DFT results

InGaZnO4 (amorphous, low density, 5.24 g/cm³), O vacancy (charge +1; the missing O was bonded to 2 Ga and 2 Zn; nearest metals Ga at 1.7 Å, Ga at 1.9 Å, Zn at 2.5 Å, Zn at 3.3 Å and Zn at 3.7 Å); HSE06 hybrid DFT (remark: not checked against measurements; a learned potential made the glass); energy relative to the mean of the two neighbouring charge states (positive if this form is never stable): 1.35 eV